## Sn2Mn3S3Se2 (space group R3m)
PBEsol results
calculated band gap E<sub>g</sub>: 0.00 eV

## Pb<sub>3</sub>Te<sub>4</sub> (space group C2/m, monoclinic)
PBEsol results
bulk elastic modulus: 29 GPa